First-principles data

CaF2 (Fm-3m), B on Ca's site / DD-RSH-CAM / nearest-neighbour B–F distance, charge state -3: 1.44 Å / displacement of B from the lattice site in charge state -3: 1.78 Å / nearest-neighbour B–Ca distance, charge state -5: 2.47 Å / displacement of B from the lattice site in charge state -5: 1.48 Å